transition-state theory on r2SCAN+rVV10 (no better than guessing on published processes) gives the initial uptake of bis(ethylbenzene)molybdenum after the inhibitor 3-hexyne (100 Pa; a layer with a one-molecule gap in each cell wherever it stays) on bare Mo(110) versus amorphous Si₃N₄ with surface densities of 4.3 nm⁻² NH₂ and 4.3 nm⁻² NH (precursor at 10 Pa) (remark: this method missed its lab check on sticking probabilities; first steps on ideal surfaces, not a film's selectivity; one patch of a glass that a learned potential made; the slab has a lower form; this approach missed its lab check on selectivity; uptake on Mo(110) is rough; uptake on Si3N4 is rough) a lg of the substrate-to-substrate uptake rate ratio, Mo(110) divided by Si₃N₄, T = 150 °C of 15.6, a lg of the substrate-to-substrate uptake rate ratio, Mo(110) divided by Si₃N₄, T = 250 °C of 12.8 and a lg of the substrate-to-substrate uptake rate ratio, Mo(110) divided by Si₃N₄, T = 350 °C of 10.9.